r2SCAN gives AgSnSb (F-43m, cubic) a calculated energy band gap of 0.00 eV. sX-LDA gives Cu4Zn2Si2Te7Se (P1, triclinic) a calculated energy band gap of 0.55 eV. HSE06 gives Au12In3Sb (Fmm2, orthorhombic) a calculated energy band gap of 0.00 eV. LDA gives Sr4AsPClBr (P2/m) a calculated energy band gap of 1.18 eV. r2SCAN predicts that Ti4GeC2Bi(11-20) surface (P-6m2, hexagonal) (7.9 Å film) has a calculated energy band gap of 0.00 eV. PBEsol predicts that RaCoO6At (P312, trigonal) has a calculated energy band gap of 0.44 eV. PBEsol predicts that Y8Al(110) surface (I4/mmm, tetragonal) (7.4 Å film) has a calculated energy band gap of 0.00 eV. HSE06+D3 gives Au4As4Se3S (P1, triclinic) a calculated energy band gap of 0.86 eV. HISS predicts that HfIrCoAl(110) surface (F-43m, cubic) (6.5 Å film) has a calculated energy band gap of 0.00 eV. sX-LDA gives an atomically thin sheet of Sn2PtS6 (R-3, rhombohedral) (1 layer) a calculated energy band gap of 2.62 eV. HSE06 predicts that CaPtGeSi2 (I4mm, tetragonal) has a calculated energy band gap of 0.00 eV. HSE06 predicts that HfSn2SiO8 (Immm) has a calculated energy band gap of 4.02 eV. HSE12s gives a (101) thin film of Zr5Ga3 (about 7 Å thick, with Si for the outermost Ga) a calculated energy band gap of 0.00 eV. r2SCAN predicts that the (110) surface of TiTaMoIr (F-43m) (6.6 Å film) has a calculated energy band gap of 0.00 eV. optB88-vdW predicts that Cs3IrF6(010) surface (C2/m, monoclinic) (12.8 Å film) has a calculated energy band gap of 1.63 eV. N12 gives a (010) thin film of RbCo3O6 (about 13 Å thick (on the ordered crystal's own axes)) a calculated energy band gap of 0.00 eV. GW (G0W0 from PBE) predicts that HgAsP(11-20) surface (R3m, rhombohedral) (10.2 Å film) has a calculated energy band gap of 0.51 eV. Measurements on Nb3Au (Pm-3n) find a band gap of 0 eV (A15, a metal, no gap). HSE06 gives Nb3Au (Pm-3n, cubic) a calculated energy band gap of 0.00 eV. r2SCAN predicts that Cu2InFeSe4 (I-42m) has a calculated energy band gap of 0.00 eV. r2SCAN gives Y3CuZn2(110) surface (P4/mmm, tetragonal) (9.8 Å film) a calculated energy band gap of 0.00 eV. HSE06 predicts that FePd2Zn(110) surface (P4/mmm, tetragonal) (3.9 Å film) has a calculated energy band gap of 0.00 eV. HSE06 gives a sheet of PbB2O3F2 (P31m) (1 layer) a calculated energy band gap of 5.17 eV. HISS predicts that a sheet of PH4Br (P4/nmm) (1 layer) has a calculated energy band gap of 5.88 eV. evGW0@r2SCAN gives SrVSbO6 (Cm, monoclinic) a calculated energy band gap of 4.49 eV.